Calculations on the bond scission of adsorbed CH₂N that gives HCN* and H* on molybdenum (110) with harmonic transition-state theory on rev-vdW-DF2 (remark: this method missed its lab check on barriers) yield a log10 of the forward rate constant in s⁻¹ at 200 °C of 10.4, a log10 of the forward rate constant in s⁻¹ at 300 °C of 10.9, a log10 of the forward rate constant in s⁻¹ at 400 °C of 11.2 and a log10 of the reverse rate coefficient in s⁻¹ per surface site at 300 °C, for unit coverages of the reacting species of 3.7.
Calculations on the elementary step CH₃C(O)₂CC(CH₂)O* + * → CH₃C(O)O* + CH₂C(C)O* on Rh(211) with harmonic transition-state theory on r2SCAN+rVV10//rev-vdW-DF2 (remark: the same calculation in rev-vdW-DF2 missed its lab check on barriers; the slab's lower magnetic state isn't used) yield a log10 of the forward rate constant in s⁻¹ at 200 °C of 7.4, a log10 of the forward rate constant in s⁻¹ at 300 °C of 8.5, a log10 of the forward rate constant in s⁻¹ at 400 °C of 9.2 and a log10 of the reverse rate coefficient in s⁻¹ per surface site at 300 °C, for unit coverages of the reacting species of -5.9.